DFT results

Task: estimate the TM result for the (110) surface of LaPtAs (I41md) (7.4 Å film) (remark: doubtful: it includes the strain energy of another functional's geometry).
Answer: surface energy per unit area 1.2 J/m²

Task: estimate the HSE06 result for AuIrTi4 (110) (P4/mmm, tetragonal) (8.6 Å film) (remark: doubtful: it includes the strain energy of another functional's geometry).
Answer: surface energy per unit area 2.2 J/m²

Q: What does HSE06 give for La6S2SbTe3 (010) (C2/m, monoclinic) (19.6 Å film) (remark: doubtful: it includes the strain energy of another functional's geometry)?
A: The surface energy per unit area is 0.8 J/m².

Q: What does MACE-MPA-0 (machine-learned potential) give for InIr2Mg (110) (Fm-3m, cubic) (6.7 Å film)?
A: The surface energy per unit area is 1.6 J/m².